Sn2GeSiO8 in Cmm2 was studied in DFT (LDA) (remark: doubtful: it includes the strain energy of another functional's geometry), where its formation energy equals -2.19 eV/atom. Within DFT-PBE, K2InBiI6 in Fm-3m, cubic (remark: doubtful: it includes the strain energy of another functional's geometry) is found to have a formation energy of -0.94 eV/atom. Li3SnC2 in Imm2 was studied in DFT-PBE, where its formation energy equals 0.43 eV/atom. Within DFT (r2SCAN), W3TeO12 in Pmmm (remark: doubtful: it includes the strain energy of another functional's geometry) is found to have a formation energy of -1.89 eV/atom. Within rev-vdW-DF2, SnGe$_3$Se$_4$ in Pm is found to have a formation energy of -0.30 eV/atom. Within PW91, zinc-blende SiGe in F-43m is found to have a formation energy of 0.03 eV/atom. Within DFT-PBEsol, Li$_8$SnO$_6$ in R$\bar{3}$ is found to have a formation energy of -1.95 eV/atom. Within DFT (LDA), GaAlAs$_2$ in P1 (P1 ordered phase) (remark: doubtful: it includes the strain energy of another functional's geometry) is found to have a formation energy of -0.39 eV/atom.